Computed values

Task: estimate the DFT-HSE06 result for Ga1 Mo1 (Cmcm, No. 63).
Answer: computed energy band gap 0.00 eV

Task: estimate the DFT-HSE06 result for In2SeI4 (I4/mmm).
Answer: computed energy band gap 1.36 eV